Calculated properties

According to DFT (r2SCAN), Cu6TiNbSe8 [P-42m] has a nearest neighbours (Ti–Se) of 2.41 Å, a nearest neighbours (Cu–Se) of 2.43 Å and a nearest neighbours (Nb–Se) of 2.44 Å. According to r2SCAN+rVV10, C6H4Cl2 [P21/c] has a volume of 12.2 Å³/atom. According to r2SCAN+rVV10, Bi4(P2S6)3 [P21/c] has an electrons per atom (filled shells, Bi 6s) of 2.0, a band centre from the valence band top (filled shells, Bi 6s) of -9.90 eV, an electrons per atom (filled shells, Bi 6p) of 2.1, an electrons per atom (filled shells, P 3p) of 2.9, an electrons per atom (filled shells, S 3p) of 4.5 and a band centre from the valence band top (filled shells, S 3p) of -2.33 eV. According to DFT (r2SCAN), BaPbAl4O8 [Imm2] has an electrons per atom (filled shells, Al 3p) of 0.7, a band centre from the valence band top (filled shells, Al 3p) of -3.53 eV, an electrons per atom (filled shells, O 2p) of 5.2 and a band centre from the valence band top (filled shells, O 2p) of -2.37 eV.